Simulation summary

BaCuSeF (P4/nmm), Br on Se's site, in the growth that favours it most by r2SCAN with HSE06 band edges → E_form (E_F at midgap) 1.77 eV